Calculated properties

GGA-PBEsol run on La5Ag4Cu (space group P4/mmm), (101) surface, 10.8 Å film finished: surface energy = 1.05 J/m²
r2SCAN+rVV10 run on Co3Pt4Cu intermetallic (space group P4/mmm), (110) face, t_film = 7.6 Å (remark: doubtful: it includes the strain energy of another functional's geometry) finished: surface energy = 2.50 J/m²
HSE06 run on hafnium titanium carbide (HfTi4C5) (space group C2/m), (100) face, t_film = 8.9 Å (remark: doubtful: it includes the strain energy of another functional's geometry) finished: surface energy = 4.27 J/m²
PET-OMAD-S (machine-learned potential) run on Sc3Zr (space group P-6m2), (11-20) surface, 6.5 Å film finished: surface energy = 1.38 J/m²
r²SCAN run on CuBSe2 (space group Pna21), (010) surface, 3.7 Å film finished: surface energy = 0.25 J/m²
r2SCAN+SOC run on TiGaAl intermetallic (space group I41/amd), (001) face, t_film = 6.0 Å finished: surface energy = 1.75 J/m²
PET-OMat-S (machine-learned potential) run on tantalum niobium nitride (TaNbN2) (space group P-62m), (10-10) face, t_film = 14.6 Å finished: surface energy = 2.68 J/m²
PET-OMAD-S (machine-learned potential) run on lanthanum antimonide (La3Sb) (space group Pm-3m), (311) face, t_film = 8.9 Å finished: surface energy = 0.71 J/m²